The reaction AlHMe2 → C2H6Al* + H* (by C-H scission, on the surface's metal atoms; AlHMe2 = hydridodimethylaluminium) at a full inhibitor layer of butanethiol (bound by BuSH → C4H9S* + ½ H2; 5.6 per nm²), less one molecule per cell, on bare TiN(100) (1.78 nm² cell, gas at 10 Pa) was studied in transition-state theory on optB88-vdW//r²SCAN+rVV10 (remark: not checked against measurements; from a constrained structure, not a true saddle; the inhibitors move aside, over an unknown barrier; the reference layer relaxed to a lower form; with estimated vibrations), where its Arrhenius activation energy for reaction from the adsorbed state (250 °C) equals 1.31 eV, its log10 k_fwd (k_fwd in s⁻¹, adsorbed reactant) at 250 °C equals 0.6 and its log10 of the fraction of impinging molecules that react at 250 °C equals -8.5. Within transition-state theory on optB88-vdW//r²SCAN+rVV10, the reaction [C2H6N]* + MoO2Cl2 → Cl* + [C2H6N]MoO2Cl at a full inhibitor layer of (dimethylamino)trimethylsilane (bound by SiMe3(NMe2) + F* → C2H6N* + SiC3H9F; 2.5 per nm²) on amorphous HfO2 surface with 6.7 F atoms per nm² (A = 1.19 nm², P = 10 Pa) (remark: not checked against measurements; from a constrained structure, not a true saddle; one patch of a glass that a learned potential made; the slab has a lower form; with estimated vibrations) is found to have an Arrhenius activation energy for reaction from the adsorbed state (400 °C) of 1.20 eV, a log10 k_fwd (k_fwd in s⁻¹, adsorbed reactant) at 400 °C of 4.3, a log10 of the backward rate constant (s⁻¹) at 400 °C of 12.2 and a log10 of the fraction of impinging molecules that react at 400 °C of -5.3. Within transition-state theory on optB88-vdW//r²SCAN+rVV10, the reaction C4H11O3Si* + H2 → Si(nBu)(OH)3 + H* at a full inhibitor layer of butyltrihydroxysilane (bound by Si(nBu)(OH)3 → SiC4H11O3* + ½ H2; 5.1 per nm²) on bare ruthenium(0001) (A = 1.57 nm², P = 10 Pa) (remark: r2SCAN+rVV10 missed its lab check on layers' densities and losses) is found to have an Arrhenius activation energy for reaction from the adsorbed state (250 °C) of 0.63 eV, a log10 k_fwd (k_fwd in s⁻¹, adsorbed reactant) at 250 °C of 6.8 and a log10 of the fraction of impinging molecules that react at 250 °C of -10.7. Within transition-state theory on rev-vdW-DF2//r²SCAN+rVV10, the reaction C12H28NSi* + H2O → SiMe2(nOct)(NMe2) + OH* at a full inhibitor layer of (dimethylamino)dimethyl(octyl)silane (bound by SiMe2(nOct)(NMe2) → SiC12H28N* + ½ H2; 1.3 per nm²) on bare copper(111) (A = 1.48 nm², P = 10 Pa) (remark: r2SCAN+rVV10 missed its lab check on layers' densities and losses; crowded by its periodic images) is found to have an Arrhenius activation energy for reaction from the adsorbed state (250 °C) of 0.86 eV, a log10 k_fwd (k_fwd in s⁻¹, adsorbed reactant) at 250 °C of 2.8, a log10 of the backward rate constant (s⁻¹) at 250 °C of 0.4 and a log10 of the fraction of impinging molecules that react at 250 °C of -9.7.